Calculated properties

trigonal NbMoSi2C4 (P3m1) (P3m1 configuration, 30% heteroatomic pairs) was studied in DFT (PBEsol), where its energy relative to the P3m1 ordering with 40% unlike pairs equals -56.99 meV/atom.
Hf2MoSiC4 (P3m1) (P3m1 order with 20% unlike pairs) was studied in SOGGA11 (remark: doubtful: it includes the strain energy of another functional's geometry), where its energy relative to the P3m1 ordering with 40% unlike pairs equals 9.375 meV/atom.